Formula & Symmetry & System & Theory & Remark & Result \\
\hline
BaMg2(BO3)2 & No. 2 & - & DFT-r2SCAN & - & centre of the most intense infrared absorption band 1302 1/cm; IR intensity of the most intense mode 2508 km/mol; sum of infrared (IR) band intensities 7268 km/mol; highest LO frequency of the IR-active modes 1424 1/cm \\
La2Zr2O5S2 & I4/mmm & at 300 K & DFT-r2SCAN & - & median group velocity of heat-carrying phonons along the direction of lowest thermal conductivity 2.3 km/s; median lifetime of phonons carrying heat along the worst-conducting direction 44 ps \\
Mn3V2O8 & Cmce & - & r²SCAN+U & - & mean Mn on-site force constant 135 N/m; mean V on-site force constant 725 N/m; mean O on-site force constant 214 N/m \\
Sr5Ge3 & No. 140 & electrons as charge carriers & r²SCAN+SOC & The undoped crystal's own electrons and holes change the coefficient by 10 μV/K or more up to 10²⁰ per cm³ at 300 K, up to 10²¹ at 600 K and up to 10²¹ at 900 K, and the second set's often at heavier doping and lower temperature too. Those values, of which some even have their sign reversed, hang on the overlap, and on giving electrons and holes the same relaxation time. r2SCAN can close a real gap. HSE06 gives these bands no gap & 300 K Seebeck coefficient when doped to 1e+18 carriers per cubic centimeter 17 uV/K; 300 K Seebeck coefficient when doped to 1e+19 carriers per cubic centimeter 17 uV/K; 300 K Seebeck coefficient when doped to 1e+20 carriers per cubic centimeter 14 uV/K; 300 K Seebeck coefficient when doped to 1e+21 carriers per cubic centimeter -28 uV/K \\